the gas-phase dissociation CrCp(OH)⁻ → Cr(OH) + Cp⁻
functional: ωB97M-V//ωB97X-D3(BJ)
remark: not checked against measurements
reaction energy for dissociation at 0 K: 2.05 eV

gas-phase dissociation SeMe(NHtBu)⁺ → SeMe⁺ + NHtBu
functional: ωB97M-V//ωB97X-D3(BJ)
remark: not checked against measurements; the ion is at best metastable
reaction energy for dissociation at 0 K: 3.79 eV

La(NCO)2⁺ formation via neutral loss of NCO from La(NCO)3⁺ in the gas phase
functional: ωB97M-V//ωB97X-D3(BJ)
remark: not checked against measurements
reaction energy for dissociation at 0 K: 1.23 eV

gas-phase dissociation CoH(cod)⁺ (rearranged) → CoH + cod⁺, cod: 1,5-cyclooctadiene
functional: ωB97M-V//ωB97X-D3(BJ)
remark: not checked against measurements; a ground state's spin is unsure; spin-contaminated
reaction energy for dissociation at 0 K: 3.68 eV